DFT results

β-Ga2O3 in C2/m, F on O's site next to a vacancy of Ga, charge -1, spin 1/2, on the Ga site with 4 O at a mean 1.84 Å and the O site with 3 Ga at a mean 1.91 Å, about Cs symmetry, nucleus: F with 2 Ga at 1.95 to 1.96 Å, part of the defect, 6.31 Å from the atom with the most spin by DFT-HSE06 (remark: in a test radical the isotropic part was over 25% off the all-electron value) => principal ¹⁹F hyperfine value (smallest in size) -0.12 MHz, principal ¹⁹F hyperfine value (middle in size) 0.40 MHz, principal ¹⁹F hyperfine value (largest in size) 0.65 MHz, core-polarization part of the isotropic ¹⁹F hyperfine coupling -0.02 MHz
diamond cubic elemental silicon, C<sub>i</sub>-Ga<sub>Si</sub> complex, charge 0, spin 1/2, about C2v symmetry, nucleus: Si with 4 Si at 2.36 to 2.37 Å, 4.95 Å from the atom with the most spin, mean of 4 alike by DFT-HSE06 (remark: the isotropic part lacks core polarization) => isotropic ²⁹Si hyperfine coupling a -4.85 MHz, axial ²⁹Si hyperfine coupling b (A∥ = a + 2b) -0.21 MHz
originally bare (0001) face of alpha-Al<sub>2</sub>O<sub>3</sub> with 5.1 oxygen atoms removed per square nanometer and 2 Cl put in place of each, removal of one surface atom as AlCl3(g), 1.37 nm^2 surface supercell by rev-vdW-DF2//r2SCAN+rVV10 (remark: not checked against measurements; a rebuilt layer, which a real surface needn't reach; an upper bound) => removal energy (at the easiest site found, with any ligands taken from the surface) 1.20 eV
amorphous SiO2 with 4.1 Si-CH3 per nm², surface C atom (bonded to 2 H, and to 2 O of the adsorbate; 0.7 Å below the adsorbate-free surface's top heavy atom) beside reacted O3 (split into CH3O (with CH3 from the slab, with no bond to the surface) and O2 (on C and Si)), coverage 0.69 per nm² by HSE06 ΔSCF on r2SCAN+rVV10 geometries (remark: its lab check passed, but had no case like this; one small patch, and a learned potential made the glass; other products may be lower) => core-level C 1s binding energy (from the vacuum level of the adsorbate-free surface, calibrated to one measured line) 292.92 eV
gas-phase reaction SiMe3(OMe) → SiHMe3 + HCHO by PBE0-D3(BJ) (remark: not checked against measurements) => reaction enthalpy at 298 K 195.4 kJ/mol, reaction entropy at 298 K and 1 bar 145 J/(mol K)
Ti on Al's site in a stack of amorphous Al<sub>2</sub>O<sub>3</sub> between TiN(001) electrodes with 5.2 more O per nm², 2.2 Å from the outermost electrode layer at interface 1, site with 1 N + 5 O nearest neighbours, areal density 8.6×10¹³ cm⁻² by DFT-PBEsol (remark: one site in one model; not checked against measurements) => formation energy at the electrode's Fermi level (against hcp Ti and fcc Al) -0.87 eV
silicon carbodiimide nitride (Si<sub>2</sub>CN<sub>4</sub>) in Aea2, point defect Sb<sub>Si</sub> by DFT-HSE06 (remark: this charge state isn't settled) => distance from the Sb atom to its nearest neighbour, N (charge +1) 1.93 Å, displacement of the Sb atom from the lattice site (charge +1) 0.18 Å, distance from the Sb atom to its nearest neighbour, N (charge 0) 2.01 Å, displacement of the Sb atom from the lattice site (charge 0) 0.49 Å, distance from the Sb atom to its nearest neighbour, N (charge -1) 2.07 Å, displacement of the Sb atom from the lattice site (charge -1) 0.67 Å
pre-reaction complex of the gas-phase oxidative addition PtCl2(CO) + SiH2Cl2 → PtH(SiHCl2)Cl2(CO), singlet by ωB97M-V//ωB97X-D3(BJ) (remark: not checked against measurements) => enthalpy at 298 K relative to the separated reactants -90.8 kJ/mol
inward diffusion of B at the Ru(0001) surface, 1.7 B atoms/nm², from its most stable site up to 2.15 Å deep to that 2.15 to 4.3 Å deep by BEEF-vdW on rescaled rev-vdW-DF2 geometries (remark: not checked against measurements) => overall barrier (without zero-point energy) 2.43 eV
glassy InGaZnO<sub>4</sub>, Ga atom (bonded to 4 O; 3.35 Å from the defect) at an O vacancy holding one H (charge -1; as H on metal; the missing O was bonded to 2 In and 1 Zn; nearest metals In at 1.9 Å, Zn at 2.2 Å, In at 2.2 Å, Ga at 3.3 Å and Ga at 3.6 Å) by DFT-r2SCAN (remark: not checked against measurements; a learned potential made the glass; it may ionize in a larger cell; metals trap two of the electrons, and in HSE06 such forms are almost never as stable as charge +1; includes a lasting rearrangement of the glass; without the cell's charged background, about 0.2 eV higher per unit of positive charge; with the core hole its sign may differ) => initial-state Ga 1s binding-energy shift (relative to its element's mean in the defect-free film) -0.29 eV, initial-state Ga 1s binding-energy shift (relative to the same atom without the defect) -0.03 eV
monoclinic hafnium(IV) oxide in P2<sub>1</sub>/c, point defect Ti<sub>Hf</sub>, charge +1, spin 1/2, about C1 symmetry, nucleus: Hf with 7 O at 2.03 to 2.27 Å, 2.27 Å from the atom with the most spin by PBEsol on HSE06 geometries (remark: hardly checked against measurements for such a metal; the isotropic part lacks core polarization) => isotropic ¹⁷⁷Hf hyperfine coupling a -9.98 MHz, axial ¹⁷⁷Hf hyperfine coupling b (A∥ = a + 2b) -0.33 MHz
amorphous oxide with a metal composition of In:Ga:Zn = 4:2:3, O atom (bonded to 3 In and 1 Ga; 2.78 Å from the defect) at an O vacancy holding one H (charge -1; as H on metal; the missing O was bonded to 2 In and 1 Ga; nearest metals Ga at 1.7 Å, In at 2.1 Å, Zn at 2.7 Å, In at 3.4 Å and Zn at 3.5 Å) by LAK on r2SCAN geometries (remark: such values missed their lab check; a learned potential made the glass; it may ionize in a larger cell; metals trap two of the electrons, and in HSE06 such forms are almost never as stable as charge +1; includes a lasting rearrangement of the glass) => quadrupole coupling C_Q of ¹⁷O -2.11 MHz
metallic silver (Ag) in Fm-3m, Sb substituting for Ag at the (111) coherent twin boundary by r2SCAN (VASP) (remark: not checked against measurements) => segregation energy (on the site nearest the fault plane, negative if bound) -0.030 eV
gaseous Ga(CF3)2, name: bis(trifluoromethyl)gallium by ωB97M-V//ωB97X-D3(BJ) => Ga 4p share of the orbital emptied by vertical ionization 36 %, Ga 4s share of the orbital emptied by vertical ionization 26 %, F 2p share of the orbital emptied by vertical ionization 11 %, C 2p share of the orbital emptied by vertical ionization 10 %, C 2s share of the orbital emptied by vertical ionization 7 %, share of the orbital emptied by vertical ionization that lies outside the free atoms' occupied shells 9 %
a-In-Ga-O (In:Ga = 1:5) containing an H_i defect, S1 (180-atom structural model) by HSE06 (relaxed in HSE06) + transition-state theory with r2SCAN prefactors (remark: a learned potential made the glass; the activation energy is too high, to judge by measurements) => log10 of the defect's diffusivity in cm²/s (at 100 °C, Fermi level at the conduction band minimum, with trapping at charge -1) -20.4, log10 of the defect's diffusivity in cm²/s (at 200 °C, Fermi level at the conduction band minimum, with trapping at charge -1) -16.4, log10 of the defect's diffusivity in cm²/s (at 300 °C, Fermi level at the conduction band minimum, with trapping at charge -1) -13.7, log10 of the defect's diffusivity in cm²/s (at 400 °C, Fermi level at the conduction band minimum, with trapping at charge -1) -11.9
CO<sub>2</sub> on Si-terminated Mo<sub>3</sub>Si(110) by rev-vdW-DF2 (remark: this method missed its lab check on binding energies) => harmonic free energy of adsorption at 10 Pa (200 °C) 0.75 eV, harmonic free energy of adsorption at 10 Pa (300 °C) 1.01 eV, harmonic free energy of adsorption at 10 Pa (400 °C) 1.26 eV
V_O in the m-HfO<sub>2</sub>(010)/Mo(110) stack (two Mo(110) electrodes, O excess of 5.6 nm⁻²), in the m-HfO<sub>2</sub> dielectric, 9.9 Å from the terminating plane of the electrode at interface 2, first shell of 3 Hf, density per area 9.4×10¹³ cm⁻² by LAK (remark: one site in one model; another charge is nearly as low) => charge state at the electrode's Fermi level 0.00 e, number of Bader electrons that the electrode gains from the defect 0.00
(001)-(2×1) surface of Si<sub>0.75</sub>Ge<sub>0.25</sub> strained to silicon (−1.0%), hydrogen-terminated away from the reaction site, reaction Ge2H6(g) → GeH3* + GeH3* (dissociative adsorption; GeH3 goes to the Ge atom and GeH3 to the Si atom) at the two atoms of one dimer (bare Si and bare Ge), periodic surface cell, 2.36 nm² by ωB97M-V//r2SCAN+rVV10 (remark: not checked against measurements; one random arrangement of the alloy; other bonds change too; the product isn't quite the equation's) => reaction energy (from the separated reactants to the product) -1.18 eV
C54 titanium disilicide in Fddd, Va<sub>Ti</sub>-mediated Ge<sub>Ti</sub> diffusion, path: the lowest for long-range travel along one line by DFT-PBEsol (remark: a rival form or path lies close; not checked against measurements) => migration barrier at a hydrostatic volume change of -1.5% 3.625 eV, migration barrier at a hydrostatic volume change of +1.5% 3.276 eV, migration barrier at +2% biaxial strain in the (001) plane 3.127 eV, migration barrier at -1% strain under uniaxial stress along [100] 3.487 eV, migration barrier at +1% strain under uniaxial stress along [100] 3.400 eV
monoclinic (P21/c) HfO2 with Y on 12.5% of the cation sites and compensating vacancies on 3.12% of the O sites, with the dopants filling adjacent cation planes in turn, normal to the polar phase's a axis, σ = 0, Hf<sub>28</sub>Y<sub>4</sub>O<sub>62</sub> supercell by DFT (LDA) (remark: not checked against measurements) => mean optical permittivity 4.83
MeOH adsorbed on hydroxylated wurtzite ZnO(0001), with 5.6 bridging OH per nm², 0.92 intact molecules per nm² by r2SCAN+rVV10 (remark: not checked against measurements; the slab has an unscreened polarization field; a bond of the surface opens) => adsorption energy (negative if bound) -1.31 eV
a-InZnO (In:Zn = 1:1), Zn atom (bonded to 4 O; 3.94 Å from the defect) at an O vacancy (charge 0; the missing O was bonded to 2 In and 1 Zn; nearest metals In at 1.7 Å, Zn at 2.0 Å, In at 2.2 Å, In at 3.1 Å and Zn at 3.8 Å) by HSE06 on r2SCAN geometries (remark: such values missed their lab check; a learned potential made the glass) => quadrupole coupling C_Q of ⁶⁷Zn 28.2 MHz
anatase TiO<sub>2</sub> co-doped with 1 Sc and 1 Ta on Ti sites per 16 formula units, Pmm2 symmetry, lowest in energy of the configurations tested, relaxed at zero stress, axes as in ideal anatase (a ≤ b) by DFT-PBEsol (remark: not checked against measurements) => lattice constant a 3.786 Å, lattice constant b 3.793 Å, lattice constant c 9.639 Å, volume per formula unit 34.60 Å³
Heusler Cu<sub>2</sub>ZrAl by DFT-PBEsol => lattice constant a 6.172 Å [observed: a = 6.215 Å (Cu2MnAl type)]